Calculated properties

Formula	Space group	Case	Theory	Remark	Result
zinc-blende indium monophosphide	#216	C_P-C_P associate, Q = +1, S = 1/2, point group ~Cs	r2SCAN on HSE06 geometries	this charge is never the stable one	net spin on all the C atoms 0.00 electrons; net spin on all the In atoms 0.58 electrons; net spin on all the P atoms 0.42 electrons
4H-carborundum	#186	Mg_Si-S_C associate, 4H, charge +1, electron spin 1/2, cubic-like (k) C and Si lattice sites, roughly C1 site symmetry	r2SCAN on HSE06 geometries	-	net spin on all the C atoms 0.93 electrons; net spin on all the Mg atoms 0.05 electrons; net spin on all the S atoms 0.01 electrons; net spin on all the Si atoms 0.02 electrons